Relaxed structures from a DFT study of a neutral Te atom on Si's site in clean Si(001)-2×1, strained by −1.5% in its plane

They can include metastable forms and reference structures, such as a clean host or a free molecule. Learned potentials proposed many of the starting structures, and made any amorphous part.

A slab (H32Si223Te), relaxed in r2SCAN+rVV10 with the first 64 atoms held:
256
Lattice="15.1441 0 0 0 15.1441 0 0 0 32.5" pbc="T T F"
H 1.122 1.893 6
H 2.664 1.893 6
H 4.908 1.893 6
H 6.45 1.893 6
H 8.694 1.893 6
H 10.236 1.893 6
H 12.48 1.893 6
H 14.022 1.893 6
H 1.122 5.679 6
H 2.664 5.679 6
H 4.908 5.679 6
H 6.45 5.679 6
H 8.694 5.679 6
H 10.236 5.679 6
H 12.48 5.679 6
H 14.022 5.679 6
H 1.122 9.465 6
H 2.664 9.465 6
H 4.908 9.465 6
H 6.45 9.465 6
H 8.694 9.465 6
H 10.236 9.465 6
H 12.48 9.465 6
H 14.022 9.465 6
H 1.122 13.251 6
H 2.664 13.251 6
H 4.908 13.251 6
H 6.45 13.251 6
H 8.694 13.251 6
H 10.236 13.251 6
H 12.48 13.251 6
H 14.022 13.251 6
Si 0 1.893 6.98
Si 3.786 1.893 6.98
Si 7.572 1.893 6.98
Si 11.358 1.893 6.98
Si 0 5.679 6.98
Si 3.786 5.679 6.98
Si 7.572 5.679 6.98
Si 11.358 5.679 6.98
Si 0 9.465 6.98
Si 3.786 9.465 6.98
Si 7.572 9.465 6.98
Si 11.358 9.465 6.98
Si 0 13.251 6.98
Si 3.786 13.251 6.98
Si 7.572 13.251 6.98
Si 11.358 13.251 6.98
Si 0 0 8.354
Si 3.786 0 8.354
Si 7.572 0 8.354
Si 11.358 0 8.354
Si 0 3.786 8.354
Si 3.786 3.786 8.354
Si 7.572 3.786 8.354
Si 11.358 3.786 8.354
Si 0 7.572 8.354
Si 3.786 7.572 8.354
Si 7.572 7.572 8.354
Si 11.358 7.572 8.354
Si 0 11.358 8.354
Si 3.786 11.358 8.354
Si 7.572 11.358 8.354
Si 11.358 11.358 8.354
Si 1.893 -0.001 9.721
Si 5.68 -0.001 9.73
Si 9.465 0 9.722
Si 13.251 -0.001 9.73
Si 1.893 3.785 9.724
Si 5.679 3.785 9.73
Si 9.465 3.785 9.723
Si 13.251 3.785 9.73
Si 1.893 7.573 9.721
Si 5.679 7.573 9.729
Si 9.465 7.573 9.721
Si 13.251 7.573 9.729
Si 1.893 11.359 9.723
Si 5.679 11.359 9.73
Si 9.465 11.359 9.723
Si 13.251 11.359 9.73
Si 1.893 1.889 11.093
Si 5.679 1.891 11.107
Si 9.465 1.891 11.093
Si 13.251 1.891 11.107
Si 1.893 5.682 11.09
Si 5.679 5.68 11.105
Si 9.465 5.68 11.091
Si 13.251 5.68 11.105
Si 1.893 9.465 11.092
Si 5.679 9.465 11.106
Si 9.465 9.465 11.092
Si 13.252 9.465 11.106
Si 1.893 13.253 11.093
Si 5.68 13.251 11.108
Si 9.465 13.252 11.093
Si 13.251 13.251 11.108
Si 0.008 1.888 12.474
Si 3.777 1.888 12.474
Si 7.581 1.889 12.474
Si 11.349 1.89 12.475
Si 0.009 5.682 12.471
Si 3.777 5.683 12.471
Si 7.58 5.68 12.471
Si 11.35 5.68 12.471
Si 0.008 9.465 12.473
Si 3.778 9.465 12.473
Si 7.58 9.466 12.473
Si 11.35 9.466 12.473
Si 0.008 13.253 12.474
Si 3.778 13.254 12.474
Si 7.581 13.252 12.475
Si 11.349 13.252 12.476
Si 0.02 3.787 13.838
Si 3.769 3.787 13.836
Si 7.587 3.786 13.843
Si 11.349 3.786 13.843
Si 0.011 7.573 13.85
Si 7.58 7.573 13.847
Si 11.344 7.573 13.846
Si 0.018 11.359 13.845
Si 3.773 11.36 13.844
Si 7.589 11.357 13.848
Si 11.348 11.358 13.849
Si 11.342 -0.001 13.854
Si 3.77 7.575 13.85
Si 0.009 15.142 13.855
Si 3.773 15.142 13.856
Si 7.583 15.142 13.854
Si 1.896 3.788 15.243
Si 5.674 3.784 15.178
Si 9.469 3.781 15.243
Si 13.26 3.784 15.182
Si 5.677 7.576 15.2
Si 9.461 7.573 15.245
Si 13.246 7.575 15.198
Si 1.896 11.36 15.248
Si 5.679 11.365 15.189
Si 13.257 11.364 15.192
Si 5.679 15.142 15.207
Si 13.245 15.141 15.205
Si 1.89 7.574 15.252
Si 9.469 11.359 15.252
Si 1.891 15.143 15.255
Si 9.461 15.141 15.257
Si 5.664 5.67 16.546
Si 13.262 5.673 16.548
Si 1.892 1.899 16.63
Si 5.673 1.904 16.555
Si 9.465 1.895 16.635
Si 13.257 1.9 16.555
Si 1.891 5.678 16.632
Si 9.464 5.678 16.623
Si 1.892 9.469 16.634
Si 5.672 9.478 16.558
Si 9.466 9.462 16.635
Si 13.258 9.473 16.558
Si 1.893 13.246 16.639
Si 5.683 13.243 16.57
Si 9.467 13.245 16.646
Si 13.25 13.245 16.57
Si 7.525 5.635 17.947
Si 3.821 1.902 17.968
Si 7.527 1.906 17.962
Si 11.403 1.898 17.962
Si 15.11 1.899 17.969
Si 11.401 5.64 17.95
Si 3.821 5.674 17.972
Si 15.106 5.674 17.972
Si 3.821 9.472 17.974
Si 7.531 9.492 17.969
Si 11.4 9.487 17.97
Si 15.107 9.472 17.976
Si 3.825 13.248 17.977
Si 7.538 13.233 17.986
Si 11.395 13.237 17.987
Si 15.107 13.246 17.978
Si 3.852 0.006 19.336
Si 7.517 0.009 19.318
Si 11.45 0.006 19.332
Si 15.113 0.003 19.337
Si 3.85 7.572 19.338
Si 7.404 7.552 19.255
Si 11.555 7.553 19.27
Si 15.111 7.572 19.338
Si 3.823 3.788 19.354
Si 7.497 3.781 19.373
Si 11.405 3.778 19.361
Si 15.069 3.786 19.353
Si 3.823 11.356 19.358
Si 7.505 11.351 19.4
Si 11.398 11.352 19.39
Si 15.063 11.357 19.362
Si 9.48 0.089 20.538
Si 1.914 0.002 20.607
Si 1.871 3.786 20.615
Si 9.453 3.786 20.624
Si 1.91 7.569 20.609
Si 1.87 11.359 20.617
Te 9.476 7.713 20.729
Si 9.454 11.473 20.665
Si 5.693 0.015 20.808
Si 13.29 0.008 20.82
Si 5.65 3.79 20.849
Si 13.232 3.785 20.843
Si 5.672 7.569 20.849
Si 13.305 7.571 20.86
Si 5.65 11.361 20.857
Si 13.229 11.363 20.864
Si 9.494 13.413 21.912
Si 1.892 1.891 21.96
Si 9.483 1.901 21.951
Si 1.89 5.68 21.962
Si 1.886 9.461 21.955
Si 1.89 13.256 21.961
Si 5.669 1.886 22.245
Si 13.257 1.888 22.246
Si 9.466 5.498 22.167
Si 5.647 13.279 22.228
Si 13.255 13.277 22.247
Si 5.666 5.682 22.266
Si 13.251 5.674 22.261
Si 5.658 9.464 22.264
Si 13.238 9.465 22.276
Si 9.491 10.189 22.584
Si 7.675 13.284 23.413
Si 3.68 1.781 23.511
Si 11.26 1.76 23.491
Si 0.103 2.003 23.507
Si 7.68 1.969 23.47
Si 0.105 5.568 23.513
Si 3.669 5.8 23.517
Si 3.66 9.344 23.513
Si 0.105 9.572 23.508
Si 0.102 13.15 23.507
Si 3.673 13.377 23.518
Si 11.243 13.431 23.46
Si 7.634 5.674 23.566
Si 11.305 5.832 23.591
Si 7.573 9.378 23.647
Si 11.338 9.274 23.676
Si 10.462 3.791 24.239
Si 2.801 11.364 24.248
Si 0.985 0.004 24.263
Si 8.615 0.038 24.309
Si 2.8 3.787 24.252
Si 0.985 7.57 24.261
Si 10.68 11.378 24.42
Si 8.377 11.37 24.553
Si 8.456 7.532 24.666
Si 8.239 3.788 24.833
Si 3.198 0.01 25.017
Si 10.838 0.015 25.047
Si 0.589 3.783 25
Si 3.196 7.573 25.024
Si 0.59 11.361 24.99
Si 10.786 7.528 25.155

A slab (H32Si223Te), relaxed in r2SCAN+rVV10 with the first 64 atoms held:
256
Lattice="15.1441 0 0 0 15.1441 0 0 0 32.5" pbc="T T F"
H 1.122 1.893 6
H 2.664 1.893 6
H 4.908 1.893 6
H 6.45 1.893 6
H 8.694 1.893 6
H 10.236 1.893 6
H 12.48 1.893 6
H 14.022 1.893 6
H 1.122 5.679 6
H 2.664 5.679 6
H 4.908 5.679 6
H 6.45 5.679 6
H 8.694 5.679 6
H 10.236 5.679 6
H 12.48 5.679 6
H 14.022 5.679 6
H 1.122 9.465 6
H 2.664 9.465 6
H 4.908 9.465 6
H 6.45 9.465 6
H 8.694 9.465 6
H 10.236 9.465 6
H 12.48 9.465 6
H 14.022 9.465 6
H 1.122 13.251 6
H 2.664 13.251 6
H 4.908 13.251 6
H 6.45 13.251 6
H 8.694 13.251 6
H 10.236 13.251 6
H 12.48 13.251 6
H 14.022 13.251 6
Si 0 1.893 6.98
Si 3.786 1.893 6.98
Si 7.572 1.893 6.98
Si 11.358 1.893 6.98
Si 0 5.679 6.98
Si 3.786 5.679 6.98
Si 7.572 5.679 6.98
Si 11.358 5.679 6.98
Si 0 9.465 6.98
Si 3.786 9.465 6.98
Si 7.572 9.465 6.98
Si 11.358 9.465 6.98
Si 0 13.251 6.98
Si 3.786 13.251 6.98
Si 7.572 13.251 6.98
Si 11.358 13.251 6.98
Si 0 0 8.354
Si 3.786 0 8.354
Si 7.572 0 8.354
Si 11.358 0 8.354
Si 0 3.786 8.354
Si 3.786 3.786 8.354
Si 7.572 3.786 8.354
Si 11.358 3.786 8.354
Si 0 7.572 8.354
Si 3.786 7.572 8.354
Si 7.572 7.572 8.354
Si 11.358 7.572 8.354
Si 0 11.358 8.354
Si 3.786 11.358 8.354
Si 7.572 11.358 8.354
Si 11.358 11.358 8.354
Si 1.893 3.785 9.723
Si 5.679 3.784 9.729
Si 9.465 3.784 9.722
Si 13.252 3.785 9.73
Si 1.893 7.573 9.723
Si 5.679 7.575 9.729
Si 9.465 7.575 9.722
Si 13.251 7.573 9.73
Si 1.893 11.361 9.722
Si 5.679 11.361 9.73
Si 9.465 11.361 9.723
Si 13.252 11.361 9.729
Si 1.893 15.142 9.722
Si 5.679 15.142 9.73
Si 9.465 15.142 9.722
Si 13.252 15.141 9.729
Si 1.888 1.891 11.091
Si 5.677 1.892 11.106
Si 9.467 1.891 11.092
Si 13.257 1.889 11.103
Si 1.89 5.68 11.093
Si 5.674 5.68 11.102
Si 9.469 5.679 11.088
Si 13.255 5.679 11.106
Si 1.888 9.468 11.091
Si 5.677 9.467 11.106
Si 9.466 9.467 11.093
Si 13.256 9.468 11.104
Si 1.892 13.251 11.097
Si 5.678 13.251 11.111
Si 9.465 13.251 11.097
Si 13.252 13.251 11.11
Si 0.008 1.889 12.478
Si 3.774 1.882 12.469
Si 7.58 1.884 12.471
Si 11.356 1.88 12.467
Si 0.008 5.68 12.479
Si 3.776 5.68 12.472
Si 7.58 5.68 12.462
Si 11.352 5.679 12.471
Si 0.008 9.469 12.478
Si 3.774 9.477 12.469
Si 7.58 9.475 12.473
Si 11.355 9.477 12.469
Si 0.008 13.252 12.479
Si 3.778 13.252 12.479
Si 7.579 13.252 12.478
Si 11.35 13.251 12.478
Si 0.011 3.784 13.85
Si 3.749 3.78 13.836
Si 7.582 3.788 13.832
Si 11.366 3.777 13.832
Si 3.755 7.581 13.837
Si 7.588 7.57 13.835
Si 11.37 7.581 13.835
Si 0.015 -0.001 13.855
Si 3.771 -0.001 13.856
Si 7.586 -0.001 13.857
Si 0.016 7.575 13.851
Si 0.01 11.36 13.855
Si 3.766 11.361 13.857
Si 7.581 11.36 13.857
Si 11.346 11.36 13.857
Si 11.351 15.142 13.855
Si 5.669 3.739 15.169
Si 9.472 3.733 15.217
Si 13.253 3.78 15.206
Si 5.675 7.622 15.171
Si 9.478 7.622 15.221
Si 13.259 7.581 15.208
Si 5.674 11.365 15.205
Si 13.25 11.363 15.207
Si 5.68 15.139 15.204
Si 13.255 15.142 15.207
Si 1.885 3.781 15.26
Si 1.891 7.581 15.26
Si 1.887 11.363 15.259
Si 9.461 11.365 15.255
Si 1.894 15.142 15.259
Si 9.469 15.136 15.254
Si 5.472 5.68 16.432
Si 9.673 5.674 16.496
Si 1.886 1.89 16.646
Si 5.66 1.882 16.581
Si 13.256 1.889 16.572
Si 1.872 5.681 16.635
Si 13.268 5.68 16.561
Si 1.886 9.472 16.647
Si 5.661 9.479 16.584
Si 13.256 9.472 16.573
Si 1.889 13.253 16.649
Si 5.673 13.252 16.58
Si 13.252 13.252 16.576
Si 9.48 1.878 16.652
Si 9.478 9.479 16.656
Si 9.466 13.251 16.652
Si 7.534 1.846 17.964
Si 3.81 1.886 17.992
Si 11.406 1.883 17.989
Si 15.105 1.89 17.991
Si 3.774 5.682 18.02
Te 7.533 5.682 17.994
Si 11.445 5.678 18.02
Si 15.104 5.684 17.998
Si 3.81 9.482 17.994
Si 7.533 9.516 17.97
Si 11.406 9.482 17.989
Si 15.105 9.47 17.992
Si 3.817 13.253 17.989
Si 7.532 13.255 17.984
Si 11.397 13.251 17.987
Si 15.105 13.255 17.989
Si 15.069 0 19.37
Si 3.85 3.773 19.371
Si 11.443 3.768 19.371
Si 15.107 3.784 19.361
Si 3.812 7.593 19.367
Si 11.407 7.592 19.36
Si 15.072 7.58 19.37
Si 3.852 11.369 19.378
Si 7.532 11.383 19.384
Si 11.43 11.367 19.375
Si 15.104 11.363 19.364
Si 3.815 15.141 19.369
Si 7.495 15.128 19.387
Si 11.396 15.139 19.366
Si 7.547 3.57 19.534
Si 7.506 7.798 19.55
Si 1.869 0.004 20.638
Si 1.903 3.789 20.64
Si 1.87 7.58 20.646
Si 1.903 11.365 20.638
Si 9.484 11.364 20.64
Si 9.452 15.14 20.636
Si 9.533 3.781 20.691
Si 9.501 7.577 20.687
Si 5.64 -0.001 20.859
Si 13.223 0.001 20.851
Si 5.655 3.781 20.904
Si 13.285 3.788 20.858
Si 5.595 7.588 20.91
Si 13.23 7.578 20.858
Si 5.694 11.367 20.861
Si 13.278 11.363 20.852
Si 1.888 1.895 21.986
Si 9.463 1.864 22.014
Si 1.891 5.683 21.982
Si 9.452 5.68 22.021
Si 1.888 9.477 21.99
Si 9.464 9.49 22.012
Si 1.885 13.257 21.985
Si 9.459 13.253 21.989
Si 5.662 1.872 22.298
Si 13.248 1.891 22.265
Si 5.675 5.683 22.302
Si 13.248 5.683 22.265
Si 5.662 9.494 22.3
Si 13.249 9.473 22.267
Si 5.668 13.256 22.279
Si 13.246 13.255 22.264
Si 0.097 1.785 23.524
Si 7.669 1.786 23.539
Si 3.662 2.007 23.541
Si 11.263 2.004 23.538
Si 3.665 5.573 23.535
Si 11.26 5.582 23.536
Si 0.101 5.789 23.519
Si 0.098 9.359 23.525
Si 7.67 9.364 23.536
Si 3.661 9.594 23.545
Si 11.261 9.587 23.536
Si 3.669 13.146 23.53
Si 11.252 13.15 23.519
Si 0.095 13.361 23.518
Si 7.67 13.368 23.524
Si 7.67 5.795 23.552
Si 2.79 0.001 24.277
Si 10.378 0.005 24.271
Si 0.97 3.786 24.272
Si 8.54 3.787 24.285
Si 2.801 7.581 24.279
Si 10.379 7.584 24.271
Si 0.962 11.361 24.282
Si 8.541 11.368 24.277
Si 8.167 -0.001 25.018
Si 3.18 3.793 25.029
Si 10.756 3.793 25.011
Si 0.587 7.571 25.006
Si 8.171 7.585 25.024
Si 3.172 11.376 25.032
Si 10.755 11.374 25.008
Si 0.578 15.142 25.007

A slab (H32Si223Te), relaxed in r2SCAN+rVV10 with the first 64 atoms held:
256
Lattice="15.1441 0 0 0 15.1441 0 0 0 32.5" pbc="T T F"
H 1.122 1.893 6
H 2.664 1.893 6
H 4.908 1.893 6
H 6.45 1.893 6
H 8.694 1.893 6
H 10.236 1.893 6
H 12.48 1.893 6
H 14.022 1.893 6
H 1.122 5.679 6
H 2.664 5.679 6
H 4.908 5.679 6
H 6.45 5.679 6
H 8.694 5.679 6
H 10.236 5.679 6
H 12.48 5.679 6
H 14.022 5.679 6
H 1.122 9.465 6
H 2.664 9.465 6
H 4.908 9.465 6
H 6.45 9.465 6
H 8.694 9.465 6
H 10.236 9.465 6
H 12.48 9.465 6
H 14.022 9.465 6
H 1.122 13.251 6
H 2.664 13.251 6
H 4.908 13.251 6
H 6.45 13.251 6
H 8.694 13.251 6
H 10.236 13.251 6
H 12.48 13.251 6
H 14.022 13.251 6
Si 0 1.893 6.98
Si 3.786 1.893 6.98
Si 7.572 1.893 6.98
Si 11.358 1.893 6.98
Si 0 5.679 6.98
Si 3.786 5.679 6.98
Si 7.572 5.679 6.98
Si 11.358 5.679 6.98
Si 0 9.465 6.98
Si 3.786 9.465 6.98
Si 7.572 9.465 6.98
Si 11.358 9.465 6.98
Si 0 13.251 6.98
Si 3.786 13.251 6.98
Si 7.572 13.251 6.98
Si 11.358 13.251 6.98
Si 0 0 8.354
Si 3.786 0 8.354
Si 7.572 0 8.354
Si 11.358 0 8.354
Si 0 3.786 8.354
Si 3.786 3.786 8.354
Si 7.572 3.786 8.354
Si 11.358 3.786 8.354
Si 0 7.572 8.354
Si 3.786 7.572 8.354
Si 7.572 7.572 8.354
Si 11.358 7.572 8.354
Si 0 11.358 8.354
Si 3.786 11.358 8.354
Si 7.572 11.358 8.354
Si 11.358 11.358 8.354
Si 1.893 3.785 9.723
Si 5.679 3.784 9.729
Si 9.465 3.783 9.721
Si 13.251 3.785 9.73
Si 1.893 7.573 9.723
Si 5.679 7.574 9.729
Si 9.465 7.574 9.722
Si 13.251 7.573 9.73
Si 1.893 11.361 9.722
Si 5.679 11.36 9.73
Si 9.465 11.36 9.722
Si 13.252 11.361 9.729
Si 1.893 15.141 9.722
Si 5.679 15.142 9.73
Si 9.465 15.142 9.722
Si 13.252 15.141 9.729
Si 1.888 1.89 11.091
Si 5.677 1.891 11.106
Si 9.466 1.891 11.093
Si 13.256 1.89 11.105
Si 1.889 5.679 11.092
Si 5.674 5.679 11.102
Si 9.469 5.679 11.088
Si 13.255 5.679 11.106
Si 1.889 9.468 11.091
Si 5.678 9.467 11.106
Si 9.467 9.467 11.092
Si 13.257 9.468 11.104
Si 1.893 13.251 11.097
Si 5.678 13.251 11.11
Si 9.466 13.251 11.097
Si 13.252 13.251 11.11
Si 0.008 1.889 12.478
Si 3.773 1.881 12.47
Si 7.579 1.883 12.472
Si 11.354 1.881 12.469
Si 0.008 5.678 12.479
Si 3.776 5.679 12.472
Si 7.58 5.679 12.462
Si 11.352 5.678 12.471
Si 0.008 9.469 12.478
Si 3.774 9.476 12.469
Si 7.58 9.475 12.472
Si 11.356 9.477 12.468
Si 0.008 13.251 12.478
Si 3.778 13.251 12.479
Si 7.58 13.251 12.478
Si 11.35 13.251 12.478
Si 3.754 3.778 13.836
Si 7.588 3.788 13.834
Si 11.369 3.778 13.835
Si 0.011 7.574 13.85
Si 3.75 7.58 13.836
Si 7.583 7.57 13.833
Si 11.366 7.58 13.833
Si 0.015 3.783 13.851
Si 0.015 11.359 13.855
Si 3.772 11.36 13.857
Si 7.587 11.36 13.857
Si 11.352 11.36 13.856
Si 0.011 15.142 13.855
Si 3.767 15.142 13.857
Si 7.582 15.142 13.857
Si 11.346 15.142 13.857
Si 5.674 3.737 15.169
Si 9.477 3.736 15.222
Si 13.258 3.778 15.208
Si 5.669 7.62 15.169
Si 9.472 7.624 15.218
Si 13.254 7.579 15.206
Si 5.681 11.365 15.204
Si 13.256 11.361 15.207
Si 5.675 15.137 15.205
Si 13.251 15.14 15.207
Si 1.891 3.778 15.26
Si 1.885 7.578 15.26
Si 1.894 11.361 15.259
Si 9.47 11.366 15.254
Si 1.887 15.139 15.26
Si 9.462 15.137 15.255
Si 5.471 5.679 16.429
Si 9.674 5.682 16.498
Si 1.887 1.886 16.646
Si 5.662 1.88 16.583
Si 13.258 1.887 16.573
Si 1.873 5.677 16.636
Si 13.269 5.679 16.56
Si 1.886 9.469 16.646
Si 5.661 9.477 16.581
Si 13.257 9.47 16.573
Si 1.89 13.25 16.65
Si 5.674 13.25 16.58
Si 13.253 13.25 16.576
Si 9.48 1.878 16.654
Si 9.48 9.479 16.652
Si 9.468 13.251 16.653
Si 7.535 1.843 17.969
Si 3.811 1.878 17.993
Si 11.407 1.878 17.989
Si 15.107 1.888 17.991
Si 3.775 5.679 18.02
Te 7.531 5.677 17.995
Si 11.446 5.681 18.021
Si 15.105 5.675 17.998
Si 3.81 9.475 17.992
Si 7.534 9.512 17.964
Si 11.406 9.476 17.989
Si 15.106 9.469 17.991
Si 7.533 13.247 17.984
Si 15.106 13.247 17.99
Si 3.819 13.251 17.99
Si 11.398 13.253 17.988
Si 3.815 3.768 19.366
Si 11.41 3.767 19.361
Si 15.074 3.779 19.37
Si 3.851 7.588 19.372
Si 11.444 7.591 19.371
Si 15.109 7.574 19.361
Si 3.816 11.363 19.37
Si 7.496 11.375 19.388
Si 11.397 11.364 19.366
Si 15.071 11.358 19.371
Si 3.853 15.136 19.378
Si 7.532 15.12 19.383
Si 11.431 15.137 19.375
Si 15.106 15.139 19.363
Si 7.511 3.563 19.547
Si 7.55 7.79 19.536
Si 1.872 3.782 20.645
Si 1.904 7.57 20.641
Si 1.871 11.358 20.64
Si 9.453 11.366 20.637
Si 1.904 15.139 20.638
Si 9.485 15.141 20.639
Si 9.505 3.784 20.686
Si 9.536 7.579 20.692
Si 5.599 3.772 20.909
Si 13.233 3.782 20.858
Si 5.657 7.579 20.905
Si 13.287 7.571 20.859
Si 5.641 11.361 20.859
Si 13.225 11.357 20.851
Si 5.696 15.136 20.861
Si 13.279 15.141 20.852
Si 1.891 1.884 21.987
Si 9.468 1.871 22.009
Si 1.893 5.677 21.985
Si 9.455 5.679 22.024
Si 1.892 9.466 21.985
Si 9.466 9.498 22.012
Si 1.888 13.249 21.988
Si 9.461 13.253 21.991
Si 5.666 1.866 22.299
Si 13.252 1.886 22.266
Si 5.678 5.676 22.302
Si 13.251 5.676 22.266
Si 5.664 9.488 22.298
Si 13.25 9.467 22.265
Si 5.671 13.247 22.279
Si 13.248 13.249 22.263
Si 3.664 1.768 23.542
Si 11.264 1.775 23.535
Si 0.102 1.999 23.522
Si 7.674 1.995 23.534
Si 0.103 5.567 23.521
Si 3.668 5.788 23.536
Si 11.263 5.78 23.537
Si 3.664 9.355 23.54
Si 11.265 9.358 23.538
Si 0.101 9.571 23.522
Si 7.672 9.574 23.537
Si 0.096 13.14 23.52
Si 7.672 13.134 23.527
Si 3.671 13.36 23.531
Si 11.254 13.356 23.519
Si 7.672 5.563 23.554
Si 2.802 3.78 24.279
Si 10.384 3.777 24.275
Si 0.974 7.569 24.271
Si 8.54 7.571 24.283
Si 2.794 11.361 24.279
Si 10.383 11.358 24.275
Si 0.965 15.139 24.279
Si 8.545 15.133 24.275
Si 0.588 3.783 25.008
Si 8.174 3.771 25.026
Si 3.184 7.57 25.027
Si 10.756 7.57 25.009
Si 0.58 11.357 25.007
Si 8.171 11.358 25.019
Si 3.175 15.133 25.029
Si 10.758 15.133 25.008
